Computed values

- V7Ni (#139), Co at the Ni position (Co_Ni), on 1 of 4 sublattice sites: r²SCAN substitution energy -0.06 eV
- Mg3Cd4S6Se (#8), Ga at the Cd position (Ga_Cd) (site 1 of 4), on 1 of 8 sublattice sites: PBEsol substitution energy 0.89 eV
- HgZn7SeTe7 (#6), Bi at the Te position (Bi_Te) (site 3 of 7), on 1 of 14 sublattice sites: HSE06 (remark: doubtful: it includes the strain energy of another functional's geometry) substitution energy 1.88 eV
- PdAuSn (#107), Cd at the Au position (Cd_Au), on 1 of 9 sublattice sites: PBEsol substitution energy 0.02 eV
- MoNi2Si3 (#160), Nb at the Mo position (Nb_Mo), on 1 of 4 sublattice sites: HSE06 (remark: doubtful: it includes the strain energy of another functional's geometry) substitution energy -1.12 eV
- NbAu2 (#191), Sc at the Nb position (Sc_Nb), on 1 of 9 sublattice sites: HSE06 (remark: doubtful) substitution energy -1.84 eV
- K8Na3Tl13 (#166), Sr at the K position (Sr_K) (12-fold site), on 1 of 8 sublattice sites: PBEsol substitution energy -0.47 eV
- InGa2Al4N7 (#160), Se at the N position (Se_N) (site 5 of 7), on 1 of 21 sublattice sites: r²SCAN substitution energy 3.92 eV
- LiNbO3-type ZnSnO3 (#161), Sc at the Sn position (Sc_Sn), on 1 of 8 sublattice sites: r²SCAN substitution energy -2.95 eV
- Sr2TlSbO6 (#148), Pb at the Tl position (Pb_Tl), on 1 of 4 sublattice sites: GAM substitution energy -0.46 eV
- Zn4S2SeTe (#115), O at the S position (O_S), on 1 of 8 sublattice sites: r²SCAN+D4 substitution energy -0.24 eV
- Hf3AlN (Cmcm), F substituting for N, 1 in 6: HSE06 substitution energy 1.15 eV
- CoPSe (#29), S at the P position (S_P), on 1 of 8 sublattice sites: r²SCAN substitution energy 0.59 eV
- 6R-TaSe2, Si at the Se position (Si_Se) (site 3 of 4), on 1 of 16 sublattice sites: PET-MAD-S 1.6 (machine-learned potential) (remark: doubtful: it includes the strain energy of another functional's geometry) substitution energy 2.79 eV
- TiNb2Si6 (C222), As substituting for Si (next to 4 Nb, 9 Si and 1 Ti), 1 in 24: MACE-MPA-0 (machine-learned potential) substitution energy 0.43 eV
- VPt3 (#221), Cr at the Pt position (Cr_Pt), on 1 of 24 sublattice sites: PBEsol (remark: doubtful) substitution energy 0.19 eV
- CoNi7Si2Ge2 (#6), Al at the Ni position (Al_Ni) (next to 1 Co, 1 Ge, 7 Ni and 4 Si), on 1 of 14 sublattice sites: SevenNet-l3i5 (machine-learned potential) substitution energy 0.50 eV
- B5N2P2As (I-4m2), Zn substituting for B (next to 2 N), 1 in 25: PET-OMat-S (machine-learned potential) substitution energy 0.05 eV
- Cs2K2OsO4 (#12), In at the Os position (In_Os), on 1 of 4 sublattice sites: r²SCAN (remark: doubtful) substitution energy 0.70 eV
- Ti (#12), substitutional Ta (Ta_Ti) (site 1 of 2), on 1 of 36 sublattice sites: HSE06 substitution energy 0.17 eV
- Sr2Zn4GaSn3 (#115), Bi at the Sn position (Bi_Sn) (4-fold site), on 1 of 12 sublattice sites: MACE-MPA-0 (machine-learned potential) substitution energy 0.30 eV
- Y8ZnAs3Te4 (#166), Al at the As position (Al_As), on 1 of 6 sublattice sites: PBEsol substitution energy 3.27 eV
- In2Ga2P3As (#42), Al at the Ga position (Al_Ga), on 1 of 8 sublattice sites: HSE06 substitution energy -0.44 eV
- GdCrO3 (#62), F at the O position (F_O) (4-fold site), on 1 of 24 sublattice sites: r²SCAN (remark: not the ground state) substitution energy 0.97 eV